Calculated properties

Task: estimate the MACE-MPA-0 (machine-learned potential) result for TaK2RbSe4 (I-42m).
Answer: volume per atom 38.4 Å³/atom